DFT results

PET-MAD-S 1.6 (machine-learned potential) predicts that Sc2As (P4/nmm) has a compression modulus of 77 GPa.

hybrid DFT (HSE06) predicts that Zn4SeTe3 (P4/mmm) has a compression modulus of 60 GPa.